{"compound": "amorphous In-Zn-O with In:Zn = 5:1", "system": "O atom (bonded to 3 In and 1 Zn; 2.75 Å from the defect) at interstitial H (charge -1; as H on metal; nearest metals In at 1.9 Å, In at 1.9 Å, In at 2.1 Å, In at 3.0 Å and In at 3.2 Å)", "method": "LAK on r2SCAN geometries", "remark": "such values missed their lab check; a learned potential made the glass; usually not the lowest form at this charge", "¹⁷O C_Q [MHz]": 2.47}
{"compound": "C", "space_group": "Fd-3m", "system": "Bi solute atom at an C lattice site, coherent TB on (111),, charge state 0, with its electron or hole retained, as under heavy doping", "method": "r²SCAN", "m_Bi at the fault-plane nearest site [μB]": 0.15, "magnetic moment of Bi far from the fault [μB]": 0.14}
{"compound": "amorphous Ga-Zn-O with Ga:Zn = 1:2", "system": "Zn atom (neighbours O at 1.90, 1.94 and 2.11 Å; nearest metal Ga at 2.61 Å; 5.11 Å from the defect) at an O vacancy holding one H (charge 0; as H on metal; the missing O was bonded to 1 Ga and 2 Zn; nearest metals Zn at 1.4 Å, Zn at 2.0 Å, Ga at 2.6 Å, Ga at 3.2 Å and Zn at 3.5 Å)", "method": "LAK on r2SCAN geometries", "remark": "not checked against measurements; a learned potential made the glass; the isotropic part lacks core polarization; this form is never the stable one in HSE06", "⁶⁷Zn isotropic hyperfine parameter A_iso [MHz]": 219, "⁶⁷Zn hyperfine principal value (smallest in magnitude) [MHz]": 204, "⁶⁷Zn HFC tensor principal value of intermediate magnitude [MHz]": 210, "principal ⁶⁷Zn HFCC (largest in magnitude) [MHz]": 244}
{"compound": "Cr_Mo in free-standing monolayer 2H-MoS2", "method": "HSE", "remark": "a hybrid suits the metal reservoir poorly; not checked against measurements", "zero-charge formation energy from bcc Cr and bcc Mo metals [eV]": 1.83}
{"compound": "a-InGaZnO4 cooled at a rate of 270 × 10¹² K/s", "system": "O atom (bonded to 2 Ga and 1 Zn; 3.70 Å from the defect) at an O vacancy holding one H (charge -1; as H on metal; the missing O was bonded to 2 In and 1 Zn; nearest metals In at 1.9 Å, In at 2.0 Å, In at 2.6 Å, Ga at 3.2 Å and Ga at 3.3 Å)", "method": "r²SCAN", "remark": "not checked against measurements; a learned potential made the glass; metals trap two of the electrons, and in HSE06 such forms are almost never as stable as charge +1; includes a lasting rearrangement of the glass; without the cell's charged background, about 0.2 eV higher per unit of positive charge; with the core hole its sign may differ", "initial-state O 1s core-level shift (CLS) from the mean O binding energy in the defect-free film [eV]": 0.64, "ΔEB(O 1s, initial state) with respect to the same site in the defect-free cell [eV]": 0.26}
{"compound": "amorphous In-Zn-O with In:Zn = 1:2", "system": "Zn atom (bonded to 4 O; 3.78 Å from the defect) at interstitial H (charge -1; as H on metal; nearest metals Zn at 1.7 Å, Zn at 1.8 Å, In at 2.1 Å, Zn at 3.1 Å and Zn at 3.7 Å)", "method": "r²SCAN", "remark": "not checked against measurements; a learned potential made the glass; usually not the lowest form at this charge; without the cell's charged background, about 0.2 eV higher per unit of positive charge; with the core hole its sign may differ", "initial-state Zn 1s core-level shift (CLS) from the mean Zn binding energy in the defect-free film [eV]": -0.18, "ΔEB(Zn 1s, initial state) with respect to the same site in the defect-free cell [eV]": -0.29}
{"compound": "gas-phase ion-pair formation e⁻ + SiMe(CF3) → SiMe⁺ + CF3⁻ + e⁻", "method": "CCSD(T)//ωB97X-D3(BJ)", "remark": "not checked against measurements", "thermochemical threshold at 0 K [eV]": 8.40}
{"compound": "amorphous SiO2 with 4.1 OH/nm²", "system": "band of the antisymmetric C-H stretch of CH3 bonded to N (mixed with the antisymmetric C-H stretch of CH3 bonded to Si; the lower in wavenumber of 2 such; one mode per cell) at the reacting site before the step O-H* + O-SiMe2(NMe2)* → (O)2SiMe2* + HNMe2 (earlier: SiMe2(NMe2)2 binds at O-H and loses NMe2 as HNMe2), lateral cell size 1.5 nm²", "method": "GGA-PBEsol", "remark": "not checked against measurements; one small patch, and a learned potential made the glass; rough, from few k-points", "in-plane IR intensity per cell (x + y) [km/mol]": 9.6}
{"compound": "gaseous ZnEt2(PMe3)", "system": "name: diethyl(trimethylphosphine)zinc", "method": "B2GP-PLYP-D3(BJ)//ωB97X-D3(BJ)", "remark": "not checked against measurements; the ion is at best metastable", "VDE of the anionic complex of weakly interacting fragments [eV]": 0.26}
{"compound": "the reaction AlH(CH3)2* + RhF6* → AlH(CH3)2F* + RhF5* on Al/Rh-terminated RhAl(110)", "method": "RPBE//rev-vdW-DF2", "remark": "a bond is so stretched that an adsorbate may be little more than its pieces; only an estimate, as no saddle converged", "activation energy Ea (reference: reactants adsorbed separately) [eV]": 0.49}
{"compound": "Mo", "space_group": "Im-3m", "system": "free-standing 0.67 nm thick (110) film, 3 atomic layers, with 7.1 H atoms/nm² adsorbed in an ordered layer on the top face", "method": "r²SCAN", "separation of atomic planes 1 and 2 from the top after relaxation [angstrom]": 2.182, "separation of atomic planes 2 and 3 from the top after relaxation [angstrom]": 2.144}
{"compound": "isolated O⁰–La⁰ atom pair", "system": "lab energies for La on stationary O, classical scattering off the repulsive wall of the lowest electronic state found", "method": "scalar-relativistic r2SCAN", "remark": "not checked against measurements; the basis may hold a barely bound electron too tightly", "stopping cross section due to elastic nuclear collisions at 29046 eV [eV Å²]": 2310}
{"compound": "isolated Kr⁰–Zr⁰ atom pair", "system": "lab energies for Zr on stationary Kr, classical scattering off the repulsive wall of the lowest electronic state found", "method": "scalar-relativistic r2SCAN", "remark": "not checked against measurements", "stopping cross section due to elastic nuclear collisions at 209 eV [eV Å²]": 528, "stopping cross section due to elastic nuclear collisions at 627 eV [eV Å²]": 956, "stopping cross section due to elastic nuclear collisions at 2089 eV [eV Å²]": 1640, "stopping cross section due to elastic nuclear collisions at 6266 eV [eV Å²]": 2590}
{"compound": "loss of F⁻ from SF3Br on gas-phase electron attachment to leave neutral SF2Br", "method": "B2GP-PLYP-D3(BJ)//ωB97X-D3(BJ)", "remark": "not checked against measurements", "thermochemical threshold at 0 K [eV]": 0.23}
{"compound": "bare m-ZrO2(-111) surface", "system": "ordered monolayer of the carboxylic acid C7H6O2 (R-COOH → RCOO* + H*, R = phenyl, H* on a surface anion), coverage 4.51 molecules nm⁻², 2 per surface cell", "method": "optB88-vdW on rev-vdW-DF2 geometries", "remark": "this kind of calculation missed its lab check; such changes were mostly too negative", "coating-induced work function change Δφ from the vacuum level shift under flat-band conditions [eV]": -1.84}
{"compound": "amorphous Ga-Zn-O with Ga:Zn = 5:1", "system": "O atom (bonded to 3 Ga; 3.42 Å from the defect) (the higher in coupling of 2 such) at an O vacancy holding one H (charge +1; as H on metal; the missing O was bonded to 2 Ga and 1 Zn; nearest metals Ga at 1.9 Å, Ga at 2.0 Å, Ga at 3.2 Å, Ga at 3.3 Å and Zn at 3.5 Å)", "method": "HSE06 on r2SCAN geometries", "remark": "such values missed their lab check; a learned potential made the glass", "¹⁷O C_Q [MHz]": 6.54}